Simulation summary

Calculations on Lu2CoGe2 (space group C2/m, no. 12) with r2SCAN meta-GGA yield an elastic modulus c46 of 9.0 GPa.